Calculated properties

compound; space group; system; theory; remark; result
Ag2In; P-62m; Al substituting for In (AlIn) (site 1 of 2), on 1 of 9 sublattice sites; DFT (LDA); doubtful: the k-mesh, or the interpolation on it, may be too coarse; D(E) averaged from about 0.4 eV below to about 0.4 eV above EF 0.294 states/eV per atom
AlCoCu; P21/m; -; PBEsol+DMFT; -; "maximum long-time d-shell magnetic moment in the paramagnetic phase 0.892 μ_B; largest instantaneous d-shell moment m_inst 1.567 μ_B; quasiparticle mass renormalization 2.875"
Pb2CdS3; Imm2; (100) surface, 4.2 Å film; DFT-HSE06; -; electron affinity 3.03 eV
BeHg2ZnSeTe3; Pm; -; DFT-r2SCAN; -; calculated energy band gap 0.68 eV
Rh8Ti; I4/mmm; (110) face, 5.7 Å thick film; DFT-PBEsol; -; D(E) averaged from about 0.2 eV below to about 0.2 eV above EF 1.454 states/eV per atom
CrLaO8P2; P-3; neutral O-site vacancy (VO) (3-fold site), calculated in a cell of 36 atoms; DFT-r2SCAN; -; "calculated widest band gap in the vicinity of the Fermi level 3.044 eV; calculated ε(lowest unoccupied) − ε(highest occupied) 3.044 eV"
Mo3Re2S7Te3; Cm; free-standing 2D crystal, 1-layer; r2SCAN+D3(BJ); doubtful; ionization energy 5.22 eV
Ag8Y; I4/mmm; (110) face, 12.4 Å thick film; DFT-r2SCAN; -; D(E) averaged from about 0.2 eV below to about 0.2 eV above EF 0.432 states/eV per atom